Calculated properties

Q: What does HSE06 give for the O interstitial in cubic calcium difluoride (remark: a lower state may be missing; the guest may have taken a host atom's site; this method missed its lab check)?
A: The lowest stable defect charge state is -2 e.

Task: estimate the DD-RSH-CAM result for Ga-site Ru in cubic gallium(III) antimonide (remark: a charge may not be stable).
Answer: lowest stable defect charge state -2 e